Simulation summary

r2SCAN ΔSCF on r2SCAN+rVV10 geometries run on pristine am-InGaZnO₄ surface, C atom (bonded to 2 H and 2 C; one of 2 alike) of intact adsorbed Ru(EtCp)2, areal coverage of 0.86 per square nanometer (remark: its lab check passed, but had no case like this; one small patch, and a learned potential made the glass; a bond of the surface opens) finished: core-level C 1s binding energy (from the vacuum level of the adsorbate-free surface, calibrated to one measured line) = 291.61 eV
r2SCAN ΔSCF on r2SCAN+rVV10 geometries run on Ir(111)-(2×2) with 0.25 ML of O in fcc sites, C atom (bonded to H, 2 C and Pt, and to Ir of the surface) of intact adsorbed Pt(MeCp)Me3, areal coverage of 0.98 per square nanometer (remark: its lab check passed, but had no case like this) finished: core-level C 1s binding energy (from the Fermi level, calibrated to one measured line) = 284.38 eV
RPBE ΔSCF on r2SCAN+rVV10 geometries run on bare TiN(100), C atom (bonded to 2 H, O and C) of intact adsorbed EtOH, coverage 0.86 per nm² (remark: its lab check passed, but had no case like this; the hole is probably overscreened in this small cell) finished: core-level C 1s binding energy (from the Fermi level, calibrated to one measured line) = 287.77 eV
r2SCAN ΔSCF on r2SCAN+rVV10 geometries run on clean W(110) surface, C atom (bonded to 3 H and C; C-C 1.51 Å) of intact adsorbed acetone, areal coverage of 0.88 per square nanometer (remark: its lab check passed, but had no case like this) finished: core-level C 1s binding energy (from the Fermi level, calibrated to one measured line) = 284.47 eV
r2SCAN ΔSCF on r2SCAN+rVV10 geometries run on non-crystalline Si₃N₄ functionalized with NH₂ at 4.3 groups/nm² and NH at 4.3 groups/nm², C atom (bonded to 3 H and In; one of 3 alike) of intact adsorbed InMe3, areal coverage of 0.86 per square nanometer (remark: its lab check passed, but had no case like this; one small patch, and a learned potential made the glass; the surface is metastable, as it has a lower form; at best metastable, as a reacted form is lower) finished: core-level C 1s binding energy (from the vacuum level of the adsorbate-free surface, calibrated to one measured line) = 287.34 eV
PBEsol ΔSCF on r2SCAN+rVV10 geometries run on Si(100)(2×1) with 0.5 ML OH and 0.5 ML H paired on each dimer, with OH confined to one side of the row, C atom (bonded to 3 H and Al; one of 2 alike) of intact adsorbed AlHMe2, areal coverage of 0.85 per square nanometer (remark: its lab check passed, but had no case like this) finished: core-level C 1s binding energy (from the vacuum level of the adsorbate-free surface, calibrated to one measured line) = 287.39 eV
PBEsol ΔSCF on r2SCAN+rVV10 geometries run on bare RuAl(110), C atom (bonded to F and 2 C, and to Ru of the surface; one of 2 alike) of intact adsorbed hexafluorobutadiene, coverage 1.00 per nm² (remark: its lab check passed, but had no case like this; at best metastable, as a reacted form is lower) finished: core-level C 1s binding energy (from the Fermi level, calibrated to one measured line) = 286.12 eV
r2SCAN ΔSCF on r2SCAN+rVV10 geometries run on dried amorphous SiO2, with strained, exposed Si and 1.4 free OH per nm², C atom (bonded to 2 H and 2 C; one of 2 alike) of intact adsorbed butanal, coverage 0.69 per nm² (remark: its lab check passed, but had no case like this; one small patch, and a learned potential made the glass; the surface is metastable, as it has a lower form; at best metastable, as a reacted form is lower) finished: core-level C 1s binding energy (from the vacuum level of the adsorbate-free surface, calibrated to one measured line) = 291.91 eV
r2SCAN ΔSCF on r2SCAN+rVV10 geometries run on hydroxylated α-Al₂O₃(0001) surface with 15.3 bridging OH groups per nm², C atom (in C4H13N2Si; bonded to 3 H and N; one of 4 alike) of the adsorbed product of the step O-H* + SiH(NMe2)3 → O-SiH(NMe2)2* + HNMe2, areal coverage of 0.73 per square nanometer (remark: its lab check passed, but had no case like this; the product may have lower forms) finished: core-level C 1s binding energy (from the vacuum level of the adsorbate-free surface, calibrated to one measured line) = 290.30 eV
RPBE ΔSCF on r2SCAN+rVV10 geometries run on bare Rh(111), C atom (bonded to H, 2 C and Co; one of 5 alike) of intact adsorbed CoCp(CO)2, coverage 1.01 per nm² (remark: its lab check passed, but had no case like this; at best metastable, as a reacted form is lower) finished: core-level C 1s binding energy (from the Fermi level, calibrated to one measured line) = 284.13 eV
PBEsol ΔSCF on r2SCAN+rVV10 geometries run on bare Mo(110), C atom (bonded to O and Mo; one of 3 alike) of intact adsorbed Mo(CO)6, coverage 0.89 per nm² (remark: its lab check passed, but had no case like this; partly dissociated, with a bond stretched by over 18%) finished: core-level C 1s binding energy (from the Fermi level, calibrated to one measured line) = 286.06 eV
RPBE ΔSCF on r2SCAN+rVV10 geometries run on bare Ru(0001), C atom (bonded to H and 2 C, and to 2 Ru of the surface; one of 3 alike) of intact adsorbed Mo(C6H6)2, coverage 0.99 per nm² (remark: its lab check passed, but had no case like this; partly dissociated, with a bond stretched by over 18%; at best metastable, as a reacted form is lower) finished: core-level C 1s binding energy (from the Fermi level, calibrated to one measured line) = 284.80 eV
HSE06 ΔSCF on r2SCAN+rVV10 geometries run on surface-hydroxylated m-HfO₂(1̄11) (2.3 OH_t and 2.3 OH_br per nm²), C atom (in C9H17HfN2O3; bonded to 2 H, N and O) of the adsorbed product of the step O-Hf(C5H5)(NMe2)2* + O3 → O-Hf(C5H5)(NMe2)(NMeCH2-OOOH)* (earlier: HfCp(NMe2)3 binds at O-H and loses NMe2 as HNMe2), areal coverage of 0.76 per square nanometer (remark: its lab check passed, but had no case like this; the product may have lower forms) finished: core-level C 1s binding energy (from the vacuum level of the adsorbate-free surface, calibrated to one measured line) = 292.20 eV
PBEsol ΔSCF on r2SCAN+rVV10 geometries run on bare NiSi(010), in the setting Pnma, whose b is the shortest axis, C atom (bonded to H and 2 C, and to Ni of the surface; one of 2 alike) of intact adsorbed benzene, coverage 0.89 per nm² (remark: its lab check passed, but had no case like this; the thin slab distorts; the surface is metastable, as it has a lower form) finished: core-level C 1s binding energy (from the Fermi level, calibrated to one measured line) = 284.55 eV
HSE06 ΔSCF on r2SCAN+rVV10 geometries run on Si₀.₅Ge₀.₅(100) passivated with OH on the Si end and H on the Ge end of every dimer, switching sides from one dimer to the next in the row, C atom (in C2H4O2; bonded to 2 O and C, and to Ge of the surface) of reacted acetic acid (inserted into a surface Ge-Si bond), areal coverage of 0.82 per square nanometer (remark: one random arrangement of the alloy; other products may be lower) finished: core-level C 1s binding energy (from the vacuum level of the adsorbate-free surface, calibrated to one measured line) = 291.88 eV
r2SCAN ΔSCF on r2SCAN+rVV10 geometries run on bare Cu(111), C atom (bonded to H and 2 C) of intact adsorbed acetylacetone (enol), coverage 1.14 per nm² (remark: its lab check passed, but had no case like this) finished: core-level C 1s binding energy (from the Fermi level, calibrated to one measured line) = 284.39 eV